Computed values

Calculations on bromine incorporated on the selenium sublattice (site 2 of 2) in ordered PbS0.375Se0.5Te0.125 [No. 123] (site fraction 1/8) with PBE0 yield a calculated max. energy gap near E_F of 0.622 eV and a calculated HOMO-LUMO gap of 0.000 eV.